First-principles data

formula & space group & case & functional & remark & calculated band-gap energy [eV] \\
\hline
anti-PbCl2-type Cs2S & - & (110)-oriented surface, 13.5 Å slab & HSE03 & - & 2.06 \\
Ni6S2Si & I4mm & (100)-oriented surface, 3.5 Å slab & r2SCAN & - & 0.00 \\
PtSc6Se2 & P-62m & - & HSEsol & - & 0.00 \\
HMgN & Ama2 & (110)-oriented surface, 7.0 Å slab & HISS & - & 3.85 \\
PbCd2STe2 & P3m1 & (11-20) surface, 11.7 Å film & sX-LDA & - & 1.83 \\
AlIrMnNb & F-43m & (110)-oriented surface, 10.7 Å slab & HSE06 & doubtful & 0.36 \\
YbAu3 & Pmmn & (100) surface, 4.9 Å film & PBEsol & - & 0.00 \\
Al3Rh & P6_3/mmc & (11-20)-oriented surface, 10.6 Å slab & HISS & - & 0.00 \\
Sc5SiSe2S2 & C2/m & - & PBEsol & - & 0.00 \\
Cd3SSe4Zn2 & R3m & (11-20)-oriented surface, 8.3 Å slab & PBEsol & - & 1.55 \\
PdPtZn4 & - & (100)-cut slab, approximately 8 Å thick, indexed in the ordered unit cell, with Cd on the outermost Zn sites & PBEsol & - & 0.00 \\
LaIrRhAs2 & P4/nmm & (100) surface, 4.3 Å film & HISS & - & 0.00 \\